Compound & System & Method & Remark & Result \\
\hline
(0001) Al$_{0.25}$Ga$_{0.75}$N capped with Al$_{2}$O$_{3}$ & Al atom (bonded to 4 O at 1.86 to 2.08 Å; 1.6 Å from the defect's centre; 4.1 Å into the amorphous Al2O3 from the interface at the Ga face (0001) of Al0.25Ga0.75N) at an O vacancy (charge 0; 3.6 Å into the amorphous Al2O3 from the interface at the Ga face (0001) of Al0.25Ga0.75N) in a stack & r2SCAN ΔSCF on HSE06 geometries & atoms' shifts narrowly missed their lab check; one small model of the interface; the glass has partly ordered; the frozen core made Al's shifts 12% off in test molecules; includes this model's interface dipole & Al 2p core-level shift relative to the mean binding energy inside defect-free Al$_{0.25}$Ga$_{0.75}$N 0.37 eV \\
zircon-type ZrSiO$_{4}$ & defect pair of Al replacing Si and an interstitial H atom (Al$_\text{Si}$–H$_\text{i}$), charge 0, atom: Al with 4 O at 1.70 to 1.80 Å, part of the defect & PBEsol ΔSCF on r2SCAN geometries & such values missed their lab check, which had only other elements & Al 2p BE shift referenced to the aluminum-on-silicon defect with charge -1 0.75 eV \\
amorphous Al2O3 on monolayer MoS2 & Al atom (bonded to 4 O at 1.81 to 1.85 Å and 1 F at 2.04 Å; bonded to the added F; 3.0 Å into the amorphous Al2O3 from the interface) at an O dangling bond (backed by two Al) with F in place of the O (charge 0; 2.0 Å into the amorphous Al2O3 from the interface) in a stack & PBEsol ΔSCF on HSE06+D3(BJ) geometries & atoms' shifts narrowly missed their lab check; one small model of the interface; the frozen core made Al's shifts 12% off in test molecules & Al 2p chemical shift from the average binding energy in the bulk-like region of the amorphous Al$_{2}$O$_{3}$ in the absence of the defect 0.29 eV; Al 2p initial-state shift with respect to the average binding energy in the interior of the amorphous Al$_{2}$O$_{3}$ without the defect 0.20 eV; final-state relaxation component of the aluminum 2p photoemission shift from the average line inside the amorphous Al$_{2}$O$_{3}$ before the defect is introduced 0.09 eV \\
amorphous Al2O3 on amorphous SiO2 & Al atom (bonded to 3 O at 1.67 to 1.78 Å and 1 F at 1.76 Å; bonded to the added F; 1.2 Å into the amorphous Al2O3 from the interface) at an O vacancy with added 2 F (charge 0; 1.8 Å into the amorphous Al2O3 from the interface) in a stack & r2SCAN ΔSCF on HSE06 geometries & atoms' shifts narrowly missed their lab check; one small model of the interface; includes a wider rearrangement of the stack; the frozen core made Al's shifts 12% off in test molecules & ΔE$_{B}$(Al 2p) relative to the same atom in the defect-free system 0.57 eV \\